[r2SCAN] amorphous In-Ga-Zn oxide (In:Ga:Zn = 1:3:6), O atom (bonded to 1 Ga and 2 Zn; 2.88 Å from the defect) at interstitial H (charge -1; as a hydroxyl; nearest metals Zn at 2.5 Å, Zn at 2.6 Å, In at 2.7 Å, Ga at 3.0 Å and Zn at 3.0 Å) (remark: not checked against measurements; a learned potential made the glass; it may ionize in a larger cell; metals trap two of the electrons, and in HSE06 such forms are almost never as stable as charge +1; includes a lasting rearrangement of the glass; without the cell's charged background, about 0.2 eV higher per unit of positive charge; with the core hole its sign may differ): initial-state O 1s core-level binding energy shift relative to the O average in the defect-free film = -0.09 eV, initial-state oxygen 1s core-electron binding energy minus that of the same atom without the defect = -0.01 eV
[HSE06 on r²SCAN geometries] In-Ga-Zn oxide (amorphous, 1:3:2 metal atomic ratio), O atom (bonded to 1 Ga and 2 Zn at 1.85 to 1.94 Å), pristine structure from quench run 3 (remark: such values missed their lab check; a learned potential made the glass): ¹⁷O quadrupole coupling constant (C_Q) = 5.15 MHz